Simulation summary

With DFT (PBEsol), we obtain for monoclinic Ag2SnTe3 (space group #9) a calculated density of 6.140 g/cm^3, an average nearest-neighbor distance ⟨dNN⟩ of 2.733 Å, an a-axis lattice constant of 7.762 Å, a unit-cell edge length b of 13.54 Å, a c of 7.812 Å and a cell angle beta (conventional cell) of 109.1 degrees.
Calculations on rhombohedral MgRhAs2 (space group #160) with DFT (PBE) yield a calculated density of 4.810 g/cm^3, an average nearest-neighbor distance ⟨dNN⟩ of 2.421 Å, an a-axis lattice constant of 4.085 Å, a c of 19.85 Å and a mean bond length between the Rh site and its 4 nearest neighbours of 2.391 Å.